Calculated properties

an O vacancy with 2 Al in place of 2 Hf beside it near the interface of amorphous HfO2 on amorphous InGaZnO4, 5.7 Å into the amorphous HfO2 from interface 1 by HISS (remark: one site in one model; a lower structure may be missing; includes a wider rearrangement of the stack; a hybrid's energy for a metal is a doubtful reference; not checked against measurements) -> passivation reaction energy (negative if exothermic) exchanging atoms with fcc Al and hcp Hf (Fermi level at mid-gap of amorphous InGaZnO4) 6.44 eV
HF2⁻-induced splitting of the Sn–N bond in the oxidized tin nitride surface model SnF3-NHSn(OH)3 under aqueous conditions, alternative path (not the lowest found) with the incoming ligand adding to the metal first, 3 extra explicit waters, 1 M etchant by r²SCAN-D4/SMD//B3LYP-D4 (remark: this method missed its lab check; the metal has fewer neighbors than in many solids, so may react far more easily than its film; the metal may hold too few waters; ωB97M-V's barriers on metals are below measured ones; forms with a further bridge, which can be much lower, were left out) -> activation free energy at 25 °C (largest rise from the reactants or any earlier minimum) 120.6 kJ/mol
antipolar orthorhombic (Pbca) HfO2 with Sc on 6.25% of the cation sites and compensating vacancies on 1.56% of the O sites, clamped to the polar phase's (111) plane at +3% biaxial strain, in its own lowest orientation, one quasi-random Hf30Sc2O63 cell by HSE06 on r²SCAN+rVV10 geometries (remark: not checked against measurements) -> theoretical band gap (counting any defect levels) 5.1 eV
wurtzite zinc monoxide [P63mc], Li_Zn-Al_Zn complex, charge 0, Cs symmetry, local vibrational mode: the 2nd highest of 10 by r2SCAN -> fraction of the mode's kinetic energy localized on the defect's Al atom 0.39, fraction of the mode's kinetic energy on one O atom 1.79 Å from the defect Al atom 0.28, fraction of the mode's kinetic energy on one O atom 1.80 Å from the defect Al atom 0.26, inclination to the c axis of the motion of the aluminum atom in the defect 90 degrees
anatase TiO2(001) hydroxylated to 4.7 terminal OH groups/nm², adsorbed product of the step O-Ti(OEt)3* + H2O → O-Ti(OH)(OEt)2* + EtOH (earlier: Ti(OEt)4 monomer binds at O-H and loses OEt as EtOH), surface coverage 0.78 nm⁻² by r²SCAN on r²SCAN+rVV10 geometries (remark: the real surface's full reconstruction is left out; the product may have lower forms) -> adsorbate-induced vacuum level shift relative to the adsorbate-free surface -0.42 eV
bare Ag(111), ordered monolayer of the sulfonic acid C4H10O3S (R-SO3H → RSO3* + ½ H2, R = butyl) by rev-vdW-DF2 (remark: this kind of calculation missed its lab check) -> surface density that minimises the energy per adsorbed molecule (3.47, 3.97 and 4.63 compared) 3.97 molecules/nm²
tetragonal P4mm KNbO3(001) slab between two TiN(001) contacts held at the same potential, 16 cation planes thick, ending in NbO2 below and KO above, rock-salt TiN strained to fit the film, started as one domain, polarized toward the top interface, polarity named as it started by r²SCAN+rVV10 (remark: not checked against measurements; the electrode is strained by up to 6.0%; the film split into two opposed domains, so its polarization and field are only means; carriers spilled into the film in r2SCAN+rVV10, so barriers and fields reflect a pinned band edge, not the interface; rough, as the potential in the film isn't linear) -> D (mid-film) 1.0 μC cm⁻²
bixbyite In2O3 [Ia-3], Be on In's site, charge +1, spin 1, on the In site with 6 O at a mean 2.19 Å, about C1 symmetry, nucleus: In with 6 O at 2.11 to 2.20 Å, 2.17 Å from the atom with the most spin by HSE06 (remark: a lower, rearranged state exists; the isotropic part lacks core polarization) -> smallest-magnitude principal component of the indium-115 hyperfine interaction -57.7 MHz, principal ¹¹⁵In hyperfine coupling constant of intermediate magnitude -58.8 MHz, largest-magnitude principal value of the ¹¹⁵In hyperfine tensor -63.6 MHz
amorphous WO3, reaction W-O + HF → W-F + H-O of one molecule with one W-O bond, at one 1.71 Å bond picked for a low transition state, with the attacked W bonded to 5 O, and the leaving O to 1 W by r²SCAN+rVV10 (remark: a learned potential made the glass; its cells are open ones, with large voids) -> ZPE correction to the energy of the unreacted molecule next to the bond (relative to the free gas and bare glass) 0.06 eV
zinc and tungsten co-doped zinc blende AlN, 12.5 at.% Zn and 4.17 at.% W on the cation sublattice, fully relaxed, single Al40Zn6W2N48 SQS by PBEsol (remark: the same calculation in HSE06 missed its lab check) -> theoretical band gap (counting any defect levels) 0.8 eV
V_As near the HfO2/InAs(001) interface (In-terminated InAs), site 5.0 Å inside InAs from interface 1, where the upper (001) face of InAs, terminated by cations, meets HfO2, with 4 In nearest neighbours by HSE06 (remark: one site in one model; one charge is only metastable; this method missed its lab check; includes rebonding) -> mass-weighted displacement ΔQ between charge states +1 and -1 18.4 amu^½ Å
reaction Al(N(CH3)2)2(dmap)* → Al(N(CH3)2)(dmap)* + N(CH3)2* on Al/Cu-terminated η2-CuAl(001) (axes b < c < a), dmap: 1-dimethylamino-2-propoxide by RPBE//rev-vdW-DF2 -> reaction barrier measured from the adsorbed reactant 0.86 eV, apparent activation energy relative to the gas-phase reactant -0.04 eV
the reaction Al(C2H5)3* → Al(C2H5)2* + C2H5* on Al-terminated θ-CuAl2(001) precovered with 3.3 (Cp) per nm², 1.83 nm² cell by harmonic transition-state theory on r²SCAN+rVV10//rev-vdW-DF2 (remark: the same calculation in rev-vdW-DF2 missed its lab check on clean surfaces' barriers; the surface itself rearranges; the layer rearranges into a higher form than its reference, and a lower one may exist; the search may have missed a lower arrangement of the layer; the barrier may be far too high, as the top wasn't joined to the reactant; getting through the layer probably has a higher barrier; no saddle, as the path falls straight to the products; may be too fast, as any rise to the separated fragments isn't counted) -> log10 k_fwd (s⁻¹) at 200 °C -6.7, log10 k_fwd (s⁻¹) at 300 °C -3.6, log10 k_fwd (s⁻¹) at 400 °C -1.5, log10 of the reactive sticking coefficient at 300 °C, neglecting site blocking by the layer -12.9
zircon-type hafnium(IV) silicate, H_i-Al_Si complex, charge 0, atom: Al with 4 O at 1.70 to 1.80 Å, part of the defect by r²SCAN ΔSCF (remark: such values missed their lab check, which had only other elements) -> Al 2p core-level binding energy shift relative to substitutional Al on the Si site in charge state -1 0.85 eV, initial-state component of the Al 2p XPS chemical shift, referenced to aluminum substituting for silicon in the -1 charge state 0.81 eV, core-hole screening contribution to the Al 2p binding-energy shift with respect to substitutional Al_Si with charge -1 0.04 eV
an extra Mo atom in amorphous ZrO2, charge +6, Fermi level at mid-gap, mean over cells' lowest sites by HSE06 on r²SCAN geometries (remark: not checked against measurements; a learned potential made the glass; this method may prefer other sites) -> solution energy relative to a free Mo atom -5.54 eV
(101) face of alpha-cristobalite SiO2 carrying 4.9 hydroxyls per square nanometre as single silanols, C atom (in C12H31AlN3; bonded to 3 H and C; 1.8 Å above the adsorbate-free surface's top heavy atom; one of 3 alike) of reacted Al(NEt2)3 (turned into C12H31AlN3 (with H from the slab, on O)), surface coverage 0.61 nm⁻² by PBEsol ΔSCF on r²SCAN+rVV10 geometries (remark: not checked against measurements; other products may be lower) -> core-level C 1s binding-energy shift (relative to C bonded to 3 H and C in gaseous Al(NEt2)3) 0.48 eV
gas-phase ligand exchange Ir(Me-amd)(CO)2 + Zn(C2H5)2 → Ir(C2H5)(CO)2 + Zn(Me-amd)(C2H5), Me-amd: N,N'-dimethylacetamidinate by PBE0-D3(BJ)//ωB97X-D3(BJ) (remark: not checked against measurements; DFT didn't confirm the whole path; the saddle lies below the separated products; part of the path wasn't followed, so the barrier may be higher) -> H(TS) − ΣH(isolated reactants) at 298 K for the singlet path 1.4 kJ/mol
amorphous Ru50Ti50 with one Ru atom replaced by Pd, arithmetic mean over sites by r2SCAN (remark: not checked against measurements; a learned potential made the glass; sites were chosen for an easy hop of the host's atom) -> E_bind to an adjacent Ru vacancy (> 0 for attraction) 0.06 eV, hopping barrier to a neighbouring vacant Ru site 0.43 eV
hafnium zirconate (HfZrO4) [Pc], Y_Hf-W_Hf complex, polar orthorhombic phase, Hf and Zr in alternate (001) planes, charge 0, spin 1/2, about C1 symmetry, nucleus: Hf with 7 O at 2.08 to 2.22 Å, 3.75 Å from the atom with the most spin by PBEsol on HSE06 geometries (remark: hardly checked against measurements for such a metal; the isotropic part lacks core polarization) -> Hf-177 isotropic HFCC 1.31 MHz, dipolar ¹⁷⁷Hf hyperfine coupling constant T (A∥ = a_iso + 2T) 0.29 MHz
4H-carborundum [P63mc], N_i-N_C complex, 4H polytype, charge +1, Cs symmetry, local vibrational mode: the 3rd highest of 5, mostly of atoms other than the defect's N and N by r2SCAN -> ¹²C→¹³C isotope shift of the harmonic frequency for one C atom 1.39 Å from the defect's N -31.0 cm⁻¹
bare Co(0001) slab, surface Co atom (bonded to 9 Co, and to C of the adsorbate; level with the adsorbate-free surface's top heavy atom; one of 2 alike) beside intact adsorbed Mo(C6H6)2, surface coverage 1.19 nm⁻² by PBEsol ΔSCF on r²SCAN+rVV10 geometries (remark: its lab check passed, but had no case like this; partly dissociated, with a bond stretched by over 18%; its calibration, in a metal, may not carry over; about the mean of a spin-split line) -> Co 2p3/2 core-level binding energy relative to E_F (calibrated against one experimental peak) 778.18 eV
adsorbate-free Cu(100) surface, ordered monolayer of the phosphonic acid C12H24F3O3P (R-PO(OH)2 → RPO3H* + ½ H2, R = 12,12,12-trifluorododecyl) by optB88-vdW on rev-vdW-DF2 geometries (remark: not checked against measurements; a small difference, which magnifies errors) -> reaction energy per additional molecule as coverage goes from 3.16 to 3.94 nm⁻² (negative if favourable) -3.8 eV, reaction energy per additional molecule as coverage goes from 3.94 to 4.51 nm⁻² (negative if favourable) -3.3 eV
interstitial H in amorphous In-La-O with an In/La atomic ratio of 5/1 by DD-PBE0 (remark: a learned potential made the glass; not checked against measurements; some of its traps are shallow in r2SCAN, and may ionise in a larger cell) -> spread (1σ) of the +1/-1 defect transition level over sites 0.31 eV, standard deviation among sites of the charge-state transition level (+1/-1), after any energetically downhill hop in either charge state 0.31 eV
H interstitial near the amorphous HfO2/monolayer WSe2 interface, 0.4 Å into the monolayer WSe2 from interface 2, bonded to 1 O at charge +1, bonded to 1 Hf at charge -1, Fermi level at the VBM of monolayer WSe2, against H2 molecules by HISS (remark: one site in one model; not checked against measurements) -> formation energy (q = 0) 2.01 eV, formation energy (q = -1) 2.83 eV